Calculated properties

Formula  System  Functional  Remark  E_act vs. separately adsorbed reactants [eV]
Ru(acac)2(ad) + O(ad) → Ru(CH3C(O)CHC(CH2)O)(acac)(ad) + OH(ad) on the (10-15) face of ruthenium  acac: acetylacetonate  optB88-vdW//rev-vdW-DF2  the same calculation in rev-vdW-DF2 missed its lab check; the barrier may be too low, as DFT didn't follow the whole path  1.55
reaction Ir(CH2CHCHCH2)(Cp)* + O* → Ir(CH2CHCCH2)(Cp)* + OH* on Ir(211)  -  rev-vdW-DF2  this method missed its lab check; the barrier may be far too high, as the path may not begin at the reactant's lowest pose  2.32
reaction Mo(N(CH3)2)2* + H* → Mo(N(CH3)2)* + HN(CH3)2* on Mo(111)  -  optB88-vdW//rev-vdW-DF2  the same calculation in rev-vdW-DF2 missed its lab check; a lower minimum lies just before the saddle  1.50
reaction Rh(acac)* + O* → Rh* + CH3C(O)2CHC(CH3)O* on Rh(211)  acac: acetylacetonate  r2SCAN+rVV10//rev-vdW-DF2  the same calculation in rev-vdW-DF2 missed its lab check; the slab's lower magnetic state isn't used  1.59
the reaction NiCp(NO)* + O* → Ni(cyclo[CCHCHCHCH])(NO)* + OH* on Ni(111)  -  r2SCAN+rVV10//rev-vdW-DF2  the same calculation in rev-vdW-DF2 missed its lab check  1.05
the reaction CH3CH* + O* → CH2CH* + OH* on Co(0001)  -  RPBE//rev-vdW-DF2  -  1.40
reaction H2O* + O* → 2 OH* on N-terminated ε-TaN(10-11)  -  rev-vdW-DF2  this method missed its lab check  0.40
reaction ZrI4* + H* → ZrI3* + HI* on Si-terminated ZrSi2(021) (axes c < a < b)  -  r2SCAN+rVV10//rev-vdW-DF2  the same calculation in rev-vdW-DF2 missed its lab check; the saddle is mainly another motion than the bond's breaking  1.99